Computed values

Q: What does r²SCAN give for MgRh4B4 (P42/nmc)?
A: The L* value is 77, the CIELAB a* (+ red, − green) is 0.00, the CIELAB b* is 2 and the chroma C* is 2.

Q: What does r²SCAN give for CoPt4 (I4/m)?
A: The L* value is 86, the CIELAB a* (+ red, − green) is -1, the CIELAB b* is 2 and the chroma C* is 2.